CaY₂Se₂S₂ (P2/m, no. 10), (111) face by r2SCAN+rVV10 → IP 5.5 eV
hexagonal YInO₃ (P6₃cm, no. 185), (11-20) face by r2SCAN+rVV10 → IP 6.0 eV
TbTiO₃F (C2/m, no. 12), (100) face by r2SCAN (remark: 4f levels left out) → IP 7.8 eV
ScInSe₃ (Cmc2₁, no. 36), (010) face by r2SCAN+rVV10 → IP 6.3 eV
Tl2HfTe3 (P21/m), (001) surface by r2SCAN → IP 4.0 eV
Ca₂HoTaO₆ (P2₁/c, no. 14), (10-1) face by r2SCAN (remark: 4f levels left out) → IP 5.8 eV
orthorhombic Sc₂W₃O₁₂, (100) face by r2SCAN → IP 8.5 eV
Cu2HgSiS4 (Pmn21), (010) surface by r2SCAN+rVV10 → IP 5.3 eV
wurtzite GaP (P63mc), (10-10) surface by r2SCAN+rVV10 → IP 5.4 eV; vs experimental value: GaP (F-43m): ionisation energy = 6.01 eV
orthorhombic BaCl₂, (011) face by r2SCAN → IP 7.3 eV
Mo₂SBr₂ (Cmcm, no. 63), (100) face by r2SCAN+rVV10 → IP 5.1 eV
LiSiBO₄ (I-4, no. 82), (100) face by r2SCAN+rVV10 → IP 7.7 eV
I-Cu₂WS₄ (I-42m, no. 121), (001) face by r2SCAN+D4 → IP 5.9 eV
Ba₂CoO₃ (Immm, no. 71), (001) face by r2SCAN+rVV10 → IP 1.7 eV
Ag₂Se (P2₁2₁2₁, no. 19), (101) face by r2SCAN → IP 5.4 eV
Ba2GeAs2 (P21/c), (11-1) surface by r2SCAN → IP 3.0 eV